First-principles data

## MnFeAl12 (Amm2, No. 38)
r²SCAN results
largest site-resolved magnetic moment: 1.01 μ_B
magnetisation μ_0M: 0.00 T
magnitude of the spin polarisation of the Fermi-level density of states: 0.00 %

## Mg2Al2Te2Se3 (P-3m1, No. 164)
r²SCAN results
net spin moment: 0.00 μB per atom

## chalcopyrite ZnGeSb2
r²SCAN results
net spin moment: 0.00 μB per atom

## MnCoB3 (Cmcm, No. 63), (131) surface plane
r²SCAN results
WF: 4.87 eV

## Sr2LuOsO6 (P21/c, No. 14)
r²SCAN results
largest site-resolved magnetic moment: 1.36 μ_B
magnetisation μ_0M: 0.00 T
energy gain of the FM state over the most stable alternative spin configuration: -52 meV per magnetic atom

## V5B6 (Cmmm, No. 65)
HSE results
bulk modulus K at the HSE06 level: 309 GPa
modulus of rigidity from HSE06: 260 GPa
E (HSE06): 610 GPa

## CuMnTeO6 (P42nm, No. 102), (211) surface plane
r²SCAN results
γ_surf: 1.09 J m-2

## Ba2CuMn2F14 (C2/c, No. 15), (001) surface plane
r²SCAN+U results
γ_surf: 0.18 J m-2

## Cd4MnS5 (R3m, No. 160)
HSE results
theoretical E_gap: 2.29 eV

## Sb4Te3 (R-3m)
r²SCAN+D4 results
average volume per atom: 32.4 A^3/atom

## SrLaMnSbO6 (P21, No. 4)
r²SCAN results
E_f: -2.64 eV atom⁻¹

## Sr2NiNbO6 (I4/m), double counting: following, bands: pbesol, kelvin: 1200
PBEsol+DMFT at 1200 K results
magnetic-ion character at the poorer band edge in DMFT, set to 0 if gapless or if a wide band determines the gap: 0.00 %